Computed values

r²SCAN+U gives F6FeKZn [Imma] a net spin moment of 0.00 Bohr magnetons per atom.
hybrid DFT (HSE06) gives Fe3Se4 [I-42m] a calculated lowest direct bandgap of 1.82 eV.